DFT results

DFT-r2SCAN run on Ru2HfGa (space group Fm-3m), (331) surface finished: surface energy = 2.37 J/m²